First-principles data

DFT-r2SCAN gives Pt2Al (Pnma) (+1.2% biaxial strain in the (010) plane) a near-Fermi-level density of states (DOS, window half-width ≈ 0.4 eV) of 0.349 states/eV per atom, a strain energy of 3.598 meV atom⁻¹ and an average in-plane stress (σ_xx + σ_yy)/2 (tensile > 0) of 3.107 GPa.

BEEF-vdW predicts that rhombohedral Fe8MgTi3 (R3m) (remark: doubtful) has a near-Fermi-level density of states (DOS, window half-width ≈ 0.4 eV) of 0.861 states/eV per atom, a spin polarization P close to the Fermi level of -3.78 % and a maximum site-projected spin moment of 2.028 Bohr magnetons.

HSEsol gives cubic Fe13Ge3 (Pm-3m) (+0.75% uniaxial deformation along [110]) a near-Fermi-level density of states (DOS, window half-width ≈ 0.4 eV) of 0.334 states/eV per atom, a spin polarization P close to the Fermi level of -30.12 % and a maximum site-projected spin moment of 3.066 Bohr magnetons.

DFT-PBEsol predicts that HfZr2Co9 (R-3m) (+2% biaxial strain in the (0001) plane, other dimensions held) has a near-Fermi-level density of states (DOS, window half-width ≈ 0.4 eV) of 1.593 states/eV per atom, a strain energy of 16.31 meV atom⁻¹ and an average in-plane stress (σ_xx + σ_yy)/2 (tensile > 0) of 9.770 GPa.

DFT-PBEsol gives Nb7Co6 (R-3m) (at 4 GPa) a near-Fermi-level density of states (DOS, window half-width ≈ 0.4 eV) of 1.046 states/eV per atom.

vdW-DF3-opt1 gives trigonal Ba3Nb2O9Sn (P-3m1) ((10-10) plane strained biaxially by +2%) a near-Fermi-level density of states (DOS, window half-width ≈ 0.4 eV) of 0.299 states/eV per atom.

DFT-r2SCAN predicts that trigonal AlAsB5P5 (P3m1) (+3% uniaxial deformation along [11-20]) has a near-Fermi-level density of states (DOS, window half-width ≈ 0.4 eV) of 0.040 states/eV per atom, a strain energy of 10.51 meV atom⁻¹ and a σ (uniaxial, tension positive) of 8.402 GPa.

HISS+SOC predicts that monoclinic C5Mo6 (C2/m) has a near-Fermi-level density of states (DOS, window half-width ≈ 0.4 eV) of 0.434 states/eV per atom.

DFT-r2SCAN gives orthorhombic N6TaTiZr4 (Amm2) a near-Fermi-level density of states (DOS, window half-width ≈ 0.4 eV) of 0.328 states/eV per atom.

SCAN+rVV10 predicts that rhombohedral AmBi (R-3m) has a near-Fermi-level density of states (DOS, window half-width ≈ 0.4 eV) of 2.289 states/eV per atom and a maximum site-projected spin moment of 6.663 Bohr magnetons.

DFT-r2SCAN gives rhombohedral Ga3N2Y3Zn2 (R-3m) (with the lattice vectors of Y3Sc3Zn2N2) a near-Fermi-level density of states (DOS, window half-width ≈ 0.4 eV) of 0.558 states/eV per atom.

DFT-HSE06 gives NbMn2Ga (Fm-3m) (no spin) a near-Fermi-level density of states (DOS, window half-width ≈ 0.4 eV) of 1.288 states/eV per atom and an E − E_FM (FM-initialized reference) of 1867 meV per Mn atom.